DFT results

crystal & space group & system & functional & substitution energy E$_{sub}$ [eV] \\
\hline
Sr2PdCu3Sn4 & C222 & La substituting for Sr, 1 in 6 & r²SCAN & -0.7 \\